DFT results

| Crystal | Symmetry | System | Functional | Remark | Result |
|---|---|---|---|---|---|
| RhMg2Sr(11-20) | R3m, No. 160 | 11.5 Å slab | HISS | - | vacuum work function 3.08 eV |
| MnWTa2 | Pmma, No. 51 | - | PBEsol | - | density of states within about 0.2 eV of the Fermi energy 0.540 states/eV per atom; G_Hill 109.3 GPa; isotropic Young's modulus in the Voigt–Reuss–Hill (VRH) scheme 287.3 GPa; Poisson's ratio (Hill) 0.314; polycrystalline longitudinal sound velocity 4.968 km/s; polycrystalline transverse sound velocity 2.589 km/s |
| NiZr2P2(10-10) | P63/mmc, No. 194 | 13.0 Å slab | r2SCAN+SOC | doubtful: it includes the strain energy of another functional's geometry | surface energy 2.20 J/m^2 |
| NiLaSi2(11-20) | R-3m, No. 166 | 7.8 Å slab | HSE06 | - | vacuum work function 3.62 eV |
| Mo2WTaSe8 | Imm2, No. 44 | Al atom occupying a Mo lattice site (Al_Mo), 1 in every 4 substituted | r2SCAN+D3(BJ) | - | substitution energy 2.80 eV |
| Pt2Ag3 | - | (110) film, about 9 Å thick ({210} on the underlying cubic axes) | PBEsol | - | theoretical band gap 0.00 eV |
| Nb4C2SiGe | P-6m2 | O substituting for C, 1 in 8 | OFR2 | - | density of states within about 0.4 eV of the Fermi energy 0.399 states/eV per atom |
| Ga3In5Se5S3 | P3m1, No. 156 | neutral S-on-Ga antisite (S_Ga) (site 3 of 3), calculated in a cell of 48 atoms | r2SCAN+D3(BJ) | - | net spin magnetic moment per cell 1 Bohr magnetons; largest local magnetic moment (spin contribution) 0.228 Bohr magnetons |